{"formula": "SiMe3(NHSiMe3) adsorbed on Ir(111), with a quarter layer of O in fcc hollows (2×2)", "case": "intact molecule, surface coverage 0.98 nm^-2", "xc": "r²SCAN+rVV10", "closest bonding distance of adsorbate H to surface Ir [Å]": 1.96, "shortest N-H···O hydrogen bond length, from adsorbate H to acceptor O [Å]": 2.08, "largest-magnitude change in C-H bond length on adsorption (signed) [Å]": 0.039, "largest-magnitude change in Si-C bond length on adsorption (signed) [Å]": 0.038, "largest-magnitude change in Si-N bond length on adsorption (signed) [Å]": -0.016}